{"compound": "amorphous Ir45Ta30N25", "system": "melt-quenched", "method": "GGA-PBEsol", "remark": "a learned potential made the glass", "typical nearest N–N distance [Å]": 2.61, "typical distance from N to its nearest Ta neighbor [Å]": 2.03, "typical distance from N to its nearest Ir neighbor [Å]": 2.12, "typical nearest Ta–Ta distance [Å]": 3.09, "typical distance from Ta to its nearest Ir neighbor [Å]": 2.61, "typical nearest Ir–Ir distance [Å]": 2.57}
{"compound": "amorphous Ti45B30N25", "system": "melt-quenched", "method": "GGA-PBEsol", "remark": "some light atoms bonded to each other; a learned potential made the glass", "typical nearest N–N distance [Å]": 2.67, "typical distance from N to its nearest B neighbor [Å]": 2.82, "typical distance from N to its nearest Ti neighbor [Å]": 1.98, "typical nearest B–B distance [Å]": 1.71, "typical distance from B to its nearest Ti neighbor [Å]": 2.24, "typical nearest Ti–Ti distance [Å]": 2.75}
{"compound": "a-Ru72Ta18N10", "system": "prepared by the melt-quenching technique", "method": "GGA-PBEsol", "remark": "a learned potential made the glass", "typical nearest N–N distance [Å]": 2.78, "typical distance from N to its nearest Ta neighbor [Å]": 2.08, "typical distance from N to its nearest Ru neighbor [Å]": 2.02, "typical nearest Ta–Ta distance [Å]": 3.08, "typical distance from Ta to its nearest Ru neighbor [Å]": 2.58, "typical nearest Ru–Ru distance [Å]": 2.52}
{"compound": "amorphous Mo45Si30N25", "system": "melt-quenched", "method": "GGA-PBEsol", "remark": "a learned potential made the glass", "typical nearest N–N distance [Å]": 2.65, "typical distance from N to its nearest Si neighbor [Å]": 1.78, "typical distance from N to its nearest Mo neighbor [Å]": 2.04, "typical nearest Si–Si distance [Å]": 2.51, "typical distance from Si to its nearest Mo neighbor [Å]": 2.49, "typical nearest Mo–Mo distance [Å]": 2.71}
{"compound": "amorphous Ir36Ta54N10", "system": "melt-quenched", "method": "GGA-PBEsol", "remark": "not fully relaxed; a learned potential made the glass", "typical nearest N–N distance [Å]": 2.92, "typical distance from N to its nearest Ir neighbor [Å]": 3.23, "typical distance from N to its nearest Ta neighbor [Å]": 2.07, "typical nearest Ir–Ir distance [Å]": 2.69, "typical distance from Ir to its nearest Ta neighbor [Å]": 2.57, "typical nearest Ta–Ta distance [Å]": 2.83}
{"compound": "a-Ir30Ta45N25", "system": "prepared by the melt-quenching technique", "method": "GGA-PBEsol", "remark": "a learned potential made the glass", "typical nearest N–N distance [Å]": 2.66, "typical distance from N to its nearest Ir neighbor [Å]": 3.17, "typical distance from N to its nearest Ta neighbor [Å]": 2.04, "typical nearest Ir–Ir distance [Å]": 2.62, "typical distance from Ir to its nearest Ta neighbor [Å]": 2.57, "typical nearest Ta–Ta distance [Å]": 2.91}
{"compound": "a-Ta72Ti18N10", "system": "prepared by the melt-quenching technique", "method": "GGA-PBEsol", "remark": "a learned potential made the glass", "typical nearest N–N distance [Å]": 3.64, "typical distance from N to its nearest Ti neighbor [Å]": 2.04, "typical distance from N to its nearest Ta neighbor [Å]": 2.10, "typical nearest Ti–Ti distance [Å]": 2.79, "typical distance from Ti to its nearest Ta neighbor [Å]": 2.69, "typical nearest Ta–Ta distance [Å]": 2.71}